{"formula": "the 180° domain wall on (010) in polar orthorhombic (Pca21) HfO2", "case": "with the tetragonal pattern kept and the polar layers shifted by half a cell, strained across the polar axis by -3% along a and 0% along b", "xc": "r²SCAN+rVV10", "Hf mean bond length (domain interior) [Å]": 2.129, "average hafnium bond length at the domain wall [Å]": 2.159, "average bond distance around Hf in the transition state of domain-wall migration [Å]": 2.201}
{"formula": "180° (010) wall between ferroelectric domains of Pca21 orthorhombic Hf₀.₅Zr₀.₅O₂", "case": "with the tetragonal pattern kept and the polar layers in register, cations ordered in planes that alternate along c, at +2% biaxial strain across the polar axis", "xc": "r²SCAN+rVV10", "Hf mean bond length (domain interior) [Å]": 2.164, "Zr mean bond length (domain interior) [Å]": 2.180, "average hafnium bond length at the domain wall [Å]": 2.172, "average zirconium bond length at the domain wall [Å]": 2.136, "average bond distance around Hf in the transition state of domain-wall migration [Å]": 2.226, "average bond distance around Zr in the transition state of domain-wall migration [Å]": 2.235}